Computed values

With MACE-MPA-0 (machine-learned potential), we obtain for the silver indium selenide (11-20) surface (space group P3m1, No. 156) (8.6 Å thick layer) a surface formation energy of 0.15 J m⁻². Measurements on Ni (Fm-3m) find a mean surface energy of 2.28 J/m² (solid-vapor surface). Calculations on the face-centered cubic nickel (001) surface (10.4 Å thick layer) with revPBE (remark: doubtful: it includes the strain energy of another functional's geometry) yield a surface formation energy of 2.05 J m⁻². With PET-MAD-S 1.6 (machine-learned potential), we obtain for the Sc<sub>3</sub>Y<sub>2</sub>N<sub>5</sub> (010) surface (space group Immm, No. 71) (7.0 Å thick layer) a surface formation energy of 1.26 J m⁻². Calculations on the GaRhNb<sub>2</sub> (110) surface (space group Pmmm, No. 47) (11.6 Å thick layer) with WC (remark: doubtful: it includes the strain energy of another functional's geometry) yield a surface formation energy of 1.98 J m⁻². With DFT-r2SCAN, we obtain for the ScLa<sub>3</sub>Ge<sub>3</sub> (11-20) surface (space group P-6m2, No. 187) (4.7 Å thick layer) a surface formation energy of 0.99 J m⁻². Calculations on the (11-20) surface of InGaNAs (space group R3m) (3.6 Å film) with DFT-r2SCAN yield a surface formation energy of -0.01 J m⁻². Calculations on the tantalum pentoxide (010) surface (space group Cmmm, No. 65) (13.0 Å thick layer) with DFT-PBE (remark: doubtful: it includes the strain energy of another functional's geometry) yield a surface formation energy of 0.62 J m⁻². Calculations on the (11-20) facet of merenskyite (palladium ditelluride) (8.1 Å thick layer) with PET-MAD-S 1.6 (machine-learned potential) yield a surface formation energy of 0.61 J m⁻². Calculations on the MoW<sub>6</sub> (110) surface (space group C2/m, No. 12) (4.3 Å thick layer) with PET-OMat-S (machine-learned potential) yield a surface formation energy of 3.22 J m⁻². Calculations on the MnP-type zirconium monotelluride (001) surface (3.5 Å thick layer) with PET-OMat-S (machine-learned potential) yield a surface formation energy of 0.94 J m⁻². Calculations on the (110) surface of B2 RuTi (space group Pm-3m) (8.6 Å film) with DFT-PBEsol yield a surface formation energy of 2.83 J m⁻². Calculations on the cobalt monoboride (010) surface (space group Pnma, No. 62) (7.6 Å thick layer) with DFT-PBEsol yield a surface formation energy of 3.48 J m⁻². Measurements on SiO2 (quartz, P3121) find a mean surface energy of 0.78 J/m² (powder). Calculations on the (0001) surface of alpha-quartz SiO2 (space group P3221) (9.1 Å film) with RPBE (remark: doubtful: it includes the strain energy of another functional's geometry) yield a surface formation energy of 2.16 J m⁻². Measurements on InP (F-43m) find a surface energy of 0.86 J/m² ((110) face, fracture surface energy). Calculations on the rock salt indium phosphide (110) surface (7.7 Å thick layer) with rSCAN (remark: doubtful: it includes the strain energy of another functional's geometry) yield a surface formation energy of 0.63 J m⁻². Calculations on the AlRu<sub>3</sub> (010) surface (space group Immm, No. 71) (8.6 Å thick layer) with optB88-vdW (remark: doubtful: it includes the strain energy of another functional's geometry) yield a surface formation energy of 1.99 J m⁻². With PET-OMAD-S (machine-learned potential), we obtain for the MoVC<sub>2</sub> (10-10) surface (space group R-3m, No. 166) (3.5 Å thick layer) a surface formation energy of 2.57 J m⁻².